Calculated properties

Within LAK on r²SCAN geometries, an O atom (bonded to 1 In, 2 Ga and 1 Zn at 1.83 to 2.15 Å) in amorphous InGaZnO4 (defect-free, quenched sample 2) (remark: such values missed their lab check; a learned potential made the glass) is found to have a NQCC C_Q for ¹⁷O of -2.57 MHz.